First-principles data

MgY on BeTe(001) | r²SCAN | interface energy -1.29 J/m²
ScPt3(111) deposited on LiO(0001) | r²SCAN+rVV10 | shortest distance across 1.92 Å | interface dipole 2.01 eV
MgGa2/ZnO(0001) stack | r²SCAN | interface energy -2.56 J/m²
Sb(0001) deposited on BaTiF6(11-20) | r²SCAN+rVV10 (remark: this method failed a lab check: work of separation) | work of separation 0.20 J/m²
Ca2Ga2O5(010) deposited on trigonal SiO2(10-10) | r²SCAN+rVV10 | shortest distance across 1.61 Å
GaSb(110) deposited on InGaAs2(112) [zincblende (110)], lattice match 2 | r²SCAN+rVV10 | work of separation 1.43 J/m² | shortest distance across 2.44 Å | interface dipole -0.05 eV
Pm-3m RuAl(110) on Fm-3m TbN(100) | r²SCAN+rVV10 with HSE06 band edges (remark: this method failed a lab check: a barrier's change between two metals on one substrate; 4f levels left out) | electron barrier -0.05 eV | hole barrier 0.78 eV
LaBi(100) contact on Ga2AsP(100) [zincblende (110)] | r²SCAN+rVV10 with HSE06 band edges (remark: this method failed a lab check: a barrier's change between two metals on one substrate) | electron barrier 0.94 eV | hole barrier 0.82 eV
1L-Mo0.5W0.5S2/1L-HfS2 | r²SCAN+rVV10 with HSE06 band edges | electron barrier from the lower sheet into the upper 0.842 eV
Pca21 ZrO2(110) on Pna21 BeSiN2(010) | r²SCAN+rVV10 with HSE06 band edges | valence offset (film less substrate) -1.56 eV | conduction offset (film less substrate) -2.57 eV
orthorhombic BaTiO3(100) deposited on BiSe2(100) | r²SCAN+rVV10 | work of separation 0.80 J/m² | shortest distance across 2.26 Å | interface dipole -0.86 eV
Nb(110)/LiGaO2(010) | r²SCAN+rVV10 | spacing 1.84 Å
ScGe2(010) contact on SiC(100) [F-43m] | r²SCAN+rVV10 with HSE06 band edges (remark: this method failed a lab check: a barrier's change between two metals on one substrate) | electron barrier 0.49 eV | hole barrier 1.74 eV
Ag on BAs(001) | r²SCAN with HSE06 band edges (remark: this method failed a lab check: a barrier's change between two contacts on one III–V crystal; this method failed a lab check: a barrier's change between two nitrides or other such compounds on Si or Ge) | electron barrier 1.50 eV | hole barrier 0.26 eV
Cd0.875Mg0.125Se/GaAs0.1875Sb0.8125 interface, strained to Cd0.875Mg0.125Se (110) | HSE06 with spin–orbit coupling (remark: this method failed a lab check: barrier for electrons) | electron barrier from the first layer into the second 0.272 eV
interstitial F at the ScSi(010)/Si(001) interface, 1.69×10¹⁴ per cm² | HSE (remark: the Fermi level reaches a band edge; an idealized interface; the same calculation in r2SCAN failed its lab check) | shift of the electron barrier (doped less clean) 0.01 eV